First-principles data

As on Ga's site in free-standing monolayer GaSe by rev-vdW-DF2 → most stable charge with Fermi level in mid gap 0.00 e
beta-Si₃N₄ (P6₃/m, #176), Si-site Pt, charge -2, atom: Pt with 4 N at 1.92 to 2.34 Å and 1 Si at 2.42 Å, part of the defect by HSE06 ΔSCF on r2SCAN geometries (remark: such values missed their lab check, which had only other elements; the ground state's spin is unsure) → core-level Pt 4f binding-energy shift (relative to Pt on Si's site at charge 0) -3.40 eV